N dangling bond (backed by two Si) with added H near the interface of nitrided SiO2 on Si0.75Ge0.25(110) strained to Si, z = 0.2 Å into Si0.75Ge0.25, with z = 0 at interface 2 by r2SCAN (remark: one site in one model; the defect moves or rebonds away from this site; a lower structure may be missing; the same calculation in HSE06 missed its lab check) → binding energy (positive if bound) relative to interstitial H 5.3 Å into the amorphous SiO2 (Fermi level at the VBM of Si0.75Ge0.25) 2.07 eV, binding energy (positive if bound) relative to interstitial H 5.3 Å into the amorphous SiO2 (Fermi level at mid-gap of Si0.75Ge0.25) 2.48 eV, binding energy (positive if bound) relative to interstitial H 5.3 Å into the amorphous SiO2 (Fermi level at the CBM of Si0.75Ge0.25) 2.21 eV
O dangling bond (backed by one Si) with added H near the interface of SiO2 on Si(111), 4.2 Å deep in a-SiO2, measured from interface 1 by HSE06 (remark: one site in one model; the defect moves or rebonds away from this site; a lower structure may be missing; this method missed its lab check) → binding energy (positive if bound) relative to interstitial H 5.3 Å into the amorphous SiO2 (Fermi level at the VBM of Si) 1.13 eV, binding energy (positive if bound) relative to interstitial H 5.3 Å into the amorphous SiO2 (Fermi level at mid-gap of Si) 2.26 eV, binding energy (positive if bound) relative to interstitial H 5.3 Å into the amorphous SiO2 (Fermi level at the CBM of Si) 3.37 eV